Hf5RhSb2 [I4/mcm] was studied in r2SCAN, where its nearest neighbours (Hf–Hf) equals 2.78 Å, its nearest neighbours (Rh–Rh) equals 2.78 Å, its nearest neighbours (Hf–Rh) equals 2.79 Å and its nearest neighbours (Hf–Sb) equals 2.89 Å.

Au4GaGe (gold gallium germanide) [P2/m] was studied in r2SCAN, where its width of hyperbolic range equals 0.00 eV and its mean interband ε2 from 800 to 2500 nm equals 55.